Within DFT (PBE), Sn2GeSi (space group P3m1) is found to have a unit-cell edge length a of 4.291 Å and a lattice parameter c of 7.243 Å.
Within DFT (PBEsol), B substituting for C (site 1 of 3) in 6H-SiC (space group P63mc) (1 in 24) is found to have a unit-cell edge length a of 3.089 Å, a lattice parameter c of 15.22 Å, an average bond length at the dopant site (4 nearest neighbors) of 1.951 Å and a ΔV/V (per-atom volumes) of 0.902 %.
Within DFT-LDA, TiMoN2 (space group P-6m2) is found to have a unit-cell edge length a of 2.825 Å and a lattice parameter c of 5.491 Å.
trigonal ordered Ge₀.₂₅Si₀.₇₅ (space group P3m1) was studied in r2SCAN meta-GGA, where its unit-cell edge length a equals 3.865 Å and its lattice parameter c equals 19.18 Å.
Within DFT (PBE), a Sn_{Ga} center (site 3 of 3) in monoclinic ordered Ga₀.₇₅Al₀.₂₅N (space group Pm) (16.7% Sn) is found to have a unit-cell edge length a of 5.337 Å, a unit-cell parameter b of 3.245 Å, a lattice parameter c of 5.627 Å, an average bond length at the dopant site (4 nearest neighbors) of 2.133 Å and a ΔV/V (per-atom volumes) of 6.144 %.
Within r2SCAN meta-GGA, Ge substituting for Si (next to 6 Co, 1 Ir and 6 Si) in IrCo3Si4 (space group R3) (6.25% Ge) is found to have a unit-cell edge length a of 6.349 Å, a lattice parameter c of 7.827 Å, an average bond length at the dopant site (13 nearest neighbors) of 2.620 Å and a ΔV/V (per-atom volumes) of 0.729 %.
An O_{S} center (next to 6 Zr) in hexagonal ZrWCS (space group P-6m2) (1 in 8) was studied in DFT (PBEsol), where its unit-cell edge length a equals 3.278 Å, its lattice parameter c equals 11.57 Å, its average bond length at the dopant site (6 nearest neighbors) equals 2.511 Å and its ΔV/V (per-atom volumes) equals -2.183 %.
P substituting for C (site 3 of 3) in Sn5SiC6 (space group P31m) (1 in 18) was studied in r2SCAN meta-GGA, where its unit-cell edge length a equals 6.101 Å, its lattice parameter c equals 5.755 Å, its average bond length at the dopant site (4 nearest neighbors) equals 2.443 Å and its ΔV/V (per-atom volumes) equals 3.381 %.
trigonal ordered ZnS₀.₇₅Se₀.₂₅ (space group P3m1) was studied in DFT (PBEsol), where its unit-cell edge length a equals 3.831 Å and its lattice parameter c equals 12.56 Å.
Al substituting for Sn in Cu2FeSnS4 (space group Fmm2) (1 in 4) was studied in DFT (PBEsol), where its unit-cell edge length a equals 7.553 Å, its unit-cell parameter b equals 7.527 Å, its lattice parameter c equals 10.51 Å, its average bond length at the dopant site (4 nearest neighbors) equals 2.285 Å and its ΔV/V (per-atom volumes) equals -1.651 %.
Within PBE+D3(BJ), a Sb_{Se} center (site 3 of 3) in monoclinic TeSe₅ (space group C2) (5% Sb) is found to have a unit-cell edge length a of 7.118 Å, a unit-cell parameter b of 4.051 Å, a lattice parameter c of 10.58 Å, an average bond length at the dopant site (2 nearest neighbors) of 2.678 Å and a ΔV/V (per-atom volumes) of -0.488 %.
A F_{H} center in cubic actinium dihydride (space group Fm-3m) (1 in 32) was studied in r2SCAN meta-GGA, where its unit-cell edge length a equals 5.920 Å, its average bond length at the dopant site (4 nearest neighbors) equals 2.606 Å and its ΔV/V (per-atom volumes) equals 0.198 %.
Within DFT (PBE), B2AlP2As (space group P3m1) is found to have a unit-cell edge length a of 3.484 Å, a lattice parameter c of 8.768 Å, a mass density of 3.341 g/cm³, a ⟨d_NN⟩ of 2.044 Å and a shortest interatomic contact of 1.959 Å.
Within PBE+D3(BJ), Sb substituting for Mo in WMoSe4 (space group P-6m2) (under +2.4% of biaxial strain in the (0001) plane, 1 in 4) is found to have a unit-cell edge length a of 3.358 Å, a lattice parameter c of 12.63 Å, an average bond length at the dopant site (6 nearest neighbors) of 2.672 Å and a ΔV/V (per-atom volumes) of -0.167 %.
An Al_{As} center in cubic V₆SiAs (space group Pm-3) (1 in 4) was studied in r2SCAN meta-GGA, where its unit-cell edge length a equals 4.707 Å, its average bond length at the dopant site (12 nearest neighbors) equals 2.657 Å and its ΔV/V (per-atom volumes) equals 0.588 %.
In2AlNP2 (space group P3m1) was studied in DFT (PBEsol), where its unit-cell edge length a equals 3.839 Å, its lattice parameter c equals 9.511 Å, its mass density equals 4.549 g/cm³, its ⟨d_NN⟩ equals 2.278 Å and its shortest interatomic contact equals 2.157 Å.